{"formula": "Li2ThBr6", "sg": "No. 162", "case": "2D slab, thickness of 2 layers", "xc": "MVS", "electron affinity [eV]": 3.35}
{"formula": "(11-20)-oriented CaHgBr2 surface", "sg": "No. 166", "case": "10.4 Å thick", "xc": "HISS", "electron affinity [eV]": 2.22}
{"formula": "SbSeCl", "sg": "No. 166", "case": "2D slab, thickness of 5 layers", "xc": "r2SCAN+D3(BJ)", "remark": "doubtful", "electron affinity [eV]": 5.38}
{"formula": "(110)-oriented AcSCl surface", "sg": "No. 216", "case": "7.4 Å thick", "xc": "HSE06", "electron affinity [eV]": 1.51}
{"formula": "ZnTe", "sg": "P6422", "case": "(11-20) surface, 5.0 Å film", "xc": "HISS", "electron affinity [eV]": 3.49, "expt.": "ZnTe (cubic, F-43m): electron affinity = 3.53 eV (298 K)"}
{"formula": "Cs2SiH6", "sg": "P-3m1", "case": "(11-20) surface, 8.6 Å film", "xc": "HSE06", "electron affinity [eV]": 1.77}
{"formula": "(11-20)-oriented LiBa2CuP2 surface", "sg": "No. 187", "case": "10.7 Å thick", "xc": "HLE16", "electron affinity [eV]": 2.17}
{"formula": "RbAuBr4", "sg": "P21/c", "case": "(001) surface, 17.5 Å film", "xc": "HSE06", "electron affinity [eV]": 5.03}
{"formula": "SrLaAsS", "sg": "R3m", "case": "(11-20) surface, 4.3 Å film", "xc": "HSE06", "electron affinity [eV]": 2.01}
{"formula": "(100)-oriented RbBa2TaO5 surface", "sg": "No. 71", "case": "8.1 Å thick", "xc": "HSE06", "electron affinity [eV]": 0.82}
{"formula": "Cs2AgVS4", "sg": "Fddd", "case": "(010) surface, 7.0 Å film", "xc": "r2SCAN", "electron affinity [eV]": 2.90}
{"formula": "Ga2S3", "sg": "Cmc21", "case": "sheet, 1 layer", "xc": "HISS", "electron affinity [eV]": 4.27}